Pt2FeMo in Pmmm by rSCAN -> magnetic moment per atom 0.0 μ_B/atom
CuCo in P3m1, with the lattice vectors of CoAl by GGA-PBEsol -> magnetic moment per atom 0.9 μ_B/atom